Computed values

r2SCAN meta-GGA run on Sc₄GaTe (space group Pnma) finished: Fermi-level density of states g(EF) in the presence of SOC = 0.62 per eV per atom
r2SCAN meta-GGA run on Ba₂DyReO₆ (space group Fm-3m) (remark: 4f levels left out) finished: Fermi-level density of states g(EF) in the presence of SOC = 0.29 per eV per atom
r2SCAN meta-GGA run on Nb₅Rh₄Au (space group P4/mmm) finished: Fermi-level density of states g(EF) in the presence of SOC = 0.82 per eV per atom
r2SCAN+rVV10 run on Ag₇SbTe₆ (space group R3) finished: Fermi-level density of states g(EF) in the presence of SOC = 0.50 per eV per atom